Compound  Space group  Case  Theory  Remark  Surface energy γ [J m-2]
Ti6C2O  P42/mnm  (001) surface, 4.6 Å film  r2SCAN meta-GGA  -  3.20
HfZr2Rh2NiAl3  Amm2  (010) surface, 18.2 Å film  vdW-DF3-opt1  doubtful: it includes the strain energy of another functional's geometry  2.26
trigonal Mg1 N2 Zn2  P-3m1  (11-20) surface plane, t_film = 6.6 Å  DFT-LDA  doubtful: it includes the strain energy of another functional's geometry  1.47
PtAg3  C2/m  (010) surface, 8.5 Å film  r2SCAN+SOC  doubtful: it includes the strain energy of another functional's geometry  1.27
orthorhombic Ga3 Ge2 Pt1 Sc2 Y1  Amm2  (0 1 0) surface plane, t_film = 17.8 Å  SevenNet-0 (machine-learned potential)  -  0.94
monoclinic La6 S2 Sb1 Te3  C2/m  (0 1 0) surface plane, t_film = 19.6 Å  PET-OMat-S (machine-learned potential)  -  0.75
CsSnSe3  P-1  (100) surface, 17.7 Å film  DFT (PBEsol)  -  0.17
monoclinic Ag2 W5  C2/m  (1 0 0) surface plane, t_film = 9.2 Å  SG4  doubtful: it includes the strain energy of another functional's geometry  1.74
cubic CaZrF6  -  (1 1 0) surface plane, t_film = 12.0 Å  HSE03  doubtful: it includes the strain energy of another functional's geometry  0.54
rhombohedral Al1 N2 Ti1  R-3m  (11-20) surface plane, t_film = 4.3 Å  MEAM (force field)  -  2.68
TaWN  P3m1  (11-20) surface, 4.6 Å film  r2SCAN meta-GGA  -  2.43
rhombohedral Fr1 Lu1 Se2  R-3m  (11-20) surface plane, t_film = 8.2 Å  HSE06 hybrid DFT  -  0.38